Simulation summary

ilmenite sodium metaantimonate(11-20) surface, 10.7 Å film
functional: LDA
IP: 7.14 eV

wurtzite boron nitride(11-20) surface, 10.2 Å film
functional: PBE
IP: 6.70 eV